First-principles data

Q: What does vdW-DF2 give for a neutral Ni monovacancy (VNi) (next to 8 Al, 5 Ni and 1 Ru) in Al6Co2Ni3Ru in Pmm2 (24-atom cell)?
A: The density of states within about 0.4 eV of the Fermi energy is 0.433 states/eV per atom and the spin polarisation near the Fermi level is 2.99 %.

Task: estimate the LAK result for ordered Ta0.5Nb0.5B in P4/mmm (remark: doubtful: it includes the strain energy of another functional's geometry).
Answer: excess enthalpy over a mechanical mixture of Fm-3m TaB and Fm-3m NbB 1.182 meV/atom

Task: estimate the r²SCAN+D3(BJ) result for ordered Hf0.25Zr0.25Ti0.5S2 in P-1.
Answer: calculated energy gap 0.6 eV

Q: What does HSE12s give for the (001) face of PoSe3 in Im-3m (8.8 Å film) (remark: doubtful: it includes the strain energy of another functional's geometry)?
A: The surface formation energy is 0.1 J/m².

Task: estimate the PBEsol result for the (010) face of BeSeTe3Zn3 in Cm (6.2 Å film).
Answer: calculated energy gap 1.8 eV

Task: estimate the PBEsol result for the (110) surface of CoB in Pnma (7.8 Å film).
Answer: density of states within about 0.2 eV of the Fermi energy 0.560 states/eV per atom

Q: What does MACE-MPA-0 (machine-learned potential) give for a neutral Ge vacancy (next to 5 Ge, 4 Hf and 1 Ta) in Hf2TaGe6 in C222 (36-atom cell, from the pure elements)?
A: The formation energy E_f is 1.4 eV.

Q: What does r²SCAN+D3(BJ) give for a 2D form of germanium phosphide in R-3m (2 layers)?
A: The cleavage energy is 0.3 J/m².

Q: What does PBEsol give for Te at the Sb position (TeSb) in ordered AlAs0.2Sb0.8 in I-4 (1 in 16) (remark: doubtful)?
A: The ΔE_sub is 0.4 eV.

Q: What does r²SCAN-L give for Sc at the Ba position (ScBa) (site 1 of 3) in Ba5O15Ta4 in P-3m1 (1 in 5) (remark: doubtful: it includes the strain energy of another functional's geometry)?
A: The ΔE_sub is 2.3 eV.

Task: estimate the r2SCAN result for Zn at the Ni position (ZnNi) in LaN4NiZr2 in Cmcm (1 in 4).
Answer: a-axis lattice constant 3.308 Å, lattice constant b 11.09 Å, lattice parameter c 11.18 Å, ⟨d_NN⟩ (dopant site, 4-fold coordination) 1.969 Å and relative change in volume per atom 0.852 %

Task: estimate the HSE03 result for a 2D form of GeInSbTe4 in R3m (2 layers).
Answer: calculated energy gap 0.3 eV

Q: What does HSE06 give for Cl at the S position (ClS) (next to 2 Cd and 2 Zn) in CdMg2S6Zn3 in Cm (1 in 12) (remark: doubtful: a missing or small moment may come from starting with too little spin, or none)?
A: The calculated largest eigenvalue gap in the neighborhood of the Fermi level is 2.787 eV.

Task: estimate the MACE-MPA-0+D3(BJ) (machine-learned potential) result for ordered Hf0.25Zr1.75N2O in Imm2.
Answer: aggregate shear-wave velocity V_S 2.056 km s⁻¹ and elastic-constant Debye temperature T_D 266.1 K

Q: What does r2SCAN give for the (100) face of Fe2GaNi in I4/mmm (5.2 Å film)?
A: The total magnetic moment per atom is 1.5 μB per atom.

Q: What does PET-OMAD-S (machine-learned potential) give for the (10-10) surface of BaY3Ru in P63/mmc (13.4 Å film)?
A: The surface formation energy is 0.4 J/m².

Task: estimate the r²SCAN+SOC result for the (11-20) face of CHfNTa in R-3m (7.9 Å film).
Answer: WF 3.6 eV

Q: What does r2SCAN give for Hf substituting for Ti in L12 TiCo3 in Pm-3m (1 in 8) (remark: doubtful)?
A: The density of states within about 0.4 eV of the Fermi energy is 0.752 states/eV per atom, the spin polarisation near the Fermi level is -87.48 %, the total magnetization of the cell is 23.1 Bohr magnetons and the largest atomic spin magnetic moment is 1.359 Bohr magnetons.

Q: What does r2SCAN give for CoNi6Zr in P4/mmm?
A: The density of states within about 0.4 eV of the Fermi energy is 0.828 states/eV per atom, the spin polarisation near the Fermi level is -67.25 %, the largest atomic spin magnetic moment is 2.182 Bohr magnetons and the orbital moment of the most magnetic element is 0.075 Bohr magnetons.

Task: estimate the PBEsol result for a neutral Ge monovacancy (VGe) (10-fold site) in Ge5La in Immm (24-atom cell).
Answer: density of states within about 0.4 eV of the Fermi energy 0.397 states/eV per atom

Task: estimate the optB88-vdW result for the (110) face of NiTa8 in I4/mmm (6.7 Å film).
Answer: density of states within about 0.2 eV of the Fermi energy 1.218 states/eV per atom

Task: estimate the r2SCAN result for Sc8Te3Se5 in Imm2.
Answer: ΔH_f -1.6 eV atom⁻¹

Q: What does PBEsol give for a slab cut parallel to the (0001) plane of EuHg3 (about 8 Å thick, with La for the outermost Eu)?
A: The average distance from each atom to its closest neighbor is 3.153 Å, the geometric thickness (center to center of the outermost atoms) is 5.244 Å and the d_NN between a substituted site and the rest of the film is 3.190 Å.

Q: What does LDA give for I6Mg2Mn in P-31m?
A: The largest atomic spin magnetic moment is 4.206 Bohr magnetons.